formula; symmetry; system; functional; defect's formation energy in mid-gap, under the growth that favours it [eV]
MgBe2P2; P-3m1; Li interstitial; the study of a defect (r²SCAN, against HSE06's band edges); 0.90
CaMg2P2; P-3m1; P vacancy; the study of a defect (r²SCAN+rVV10, against HSE06's band edges); 1.01